Simulation summary

Compound & Case & Functional & Remark & Result \\
\hline
methylated a-SiO$_2$ slab modeling SiOCH, bearing 2.8 Si-CH$_3$ groups and 1.4 OH groups per nm² & reaction O-H* + MoO2Cl2 → O-MoO2Cl* + HCl at a full inhibitor layer of trimethoxy(propyl)silane (bound by Si(nPr)(OMe)3 + H* → SiC5H13O2* + CH4O; 0.7 per nm²), supercell area 1.45 nm², p$_{gas}$ = 10 Pa & transition-state theory on HSE06-D3(BJ)//r²SCAN+rVV10 & not checked against measurements; one patch of a glass that a learned potential made; the slab may have a lower form; with estimated vibrations & log10 of the site-normalised net rate (s⁻¹) at 250 °C, parallel reactions not considered -5.9; log10 of the site-normalised net rate (s⁻¹) at 400 °C, parallel reactions not considered -4.7; log10 of the site-normalised net rate (s⁻¹) at 550 °C, parallel reactions not considered -3.8 \\
pristine W(110) & reaction MoF6 → MoF5* + F* at a full inhibitor layer of aniline (bound by aniline → C6H6N* + ½ H2; 2.0 per nm²), supercell area 1.48 nm², p$_{gas}$ = 10 Pa & transition-state theory on optB88-vdW//r²SCAN+rVV10 & not checked against measurements; an unconfirmed saddle; other bonds change too; with estimated vibrations & log10 of the site-normalised net rate (s⁻¹) at 250 °C, parallel reactions not considered 4.2; log10 of the site-normalised net rate (s⁻¹) at 400 °C, parallel reactions not considered 4.1; log10 of the site-normalised net rate (s⁻¹) at 550 °C, parallel reactions not considered 3.8 \\
pristine Ru(0001) & reaction CoCp(CO)2 → CoCp(CO)2* (between the inhibitors; CoCp(CO)2 = dicarbonyl(cyclopentadienyl)cobalt) at a full inhibitor layer of (dimethylamino)trimethylsilane (bound by SiMe3(NMe2) → SiC5H14N* + ½ H2; 1.9 per nm²), supercell area 1.57 nm², p$_{gas}$ = 10 Pa & transition-state theory on optB88-vdW//r²SCAN+rVV10 & not checked against measurements; from a constrained structure, not a true saddle; its electronic state is in doubt; other bonds change too; the inhibitors move aside, over an unknown barrier; the top may be a constrained point on the way into the layer; with estimated vibrations & log10 of the site-normalised net rate (s⁻¹) at 150 °C, parallel reactions not considered -7.3; log10 of the site-normalised net rate (s⁻¹) at 250 °C, parallel reactions not considered -6.1; log10 of the site-normalised net rate (s⁻¹) at 350 °C, parallel reactions not considered -5.3 \\
non-crystalline Si$_3$N$_4$ with 4.3 surface NH$_2$ and 4.3 surface NH per square nanometer & reaction Ru(chd)(CO)3 → RuC9H8O3(NH2)* (in which the surface's Si-N bond parts, with what it took from the surface in brackets; Ru(chd)(CO)3 = tricarbonyl(1,3-cyclohexadiene)ruthenium), supercell area 1.16 nm², p$_{gas}$ = 10 Pa & transition-state theory on optB88-vdW//r²SCAN+rVV10 & r2SCAN+rVV10 missed its lab check on sticking probabilities; its edge-sharing tetrahedra may be unusually reactive; one patch of a glass that a learned potential made; the product can fall back, so it assumes a further step that takes 1 s; the slab has a lower form; with estimated vibrations & log10 of the site-normalised net rate (s⁻¹) at 150 °C, parallel reactions not considered -13.2; log10 of the site-normalised net rate (s⁻¹) at 250 °C, parallel reactions not considered -11.3; log10 of the site-normalised net rate (s⁻¹) at 350 °C, parallel reactions not considered -11.2; log10 of the site-normalised net rate (s⁻¹) at 450 °C, parallel reactions not considered -11.9 \\
amorphous HfO2 with 6.7 OH per nm² & reaction [CHO2]* + HfCp(NMe2)3 → NMe2* + [CHO2]Hf(C5H5)(NMe2)2* (HfCp(NMe2)3 = (cyclopentadienyl)tris(dimethylamido)hafnium) at a full inhibitor layer of HCOOH (bound by HCOOH + OH* → CHO2* + H2O; 6.7 per nm²), less one molecule per cell,, 1.19 nm² cell, gas at 10 Pa & transition-state theory on optB88-vdW//r²SCAN+rVV10 & not checked against measurements; from a constrained structure, not a true saddle; one patch of a glass that a learned potential made; the product can fall back, so it assumes a further step that takes 1 s; the top may be a constrained point on the way into the layer; with estimated vibrations & log10 of the site-normalised net rate (s⁻¹) at 150 °C, parallel reactions not considered -3.3; log10 of the site-normalised net rate (s⁻¹) at 250 °C, parallel reactions not considered -6.6; log10 of the site-normalised net rate (s⁻¹) at 350 °C, parallel reactions not considered -8.8 \\
Mo(110), with half a layer of O in threefold hollows (2×1) & reaction Hf(NMe2)4 → Hf(NMe2)3* + NMe2* (Hf(NMe2)4 = tetrakis(dimethylamido)hafnium), 1.12 nm² cell, gas at 10 Pa & transition-state theory on rev-vdW-DF2//r²SCAN+rVV10 & this method missed its lab check on sticking probabilities; from a constrained structure, not a true saddle; the adsorbed molecule has a nearly broken bond; with estimated vibrations & log10 of the site-normalised net rate (s⁻¹) at 150 °C, parallel reactions not considered -24.7; log10 of the site-normalised net rate (s⁻¹) at 250 °C, parallel reactions not considered -17.5; log10 of the site-normalised net rate (s⁻¹) at 350 °C, parallel reactions not considered -12.7; log10 of the site-normalised net rate (s⁻¹) at 450 °C, parallel reactions not considered -10.8 \\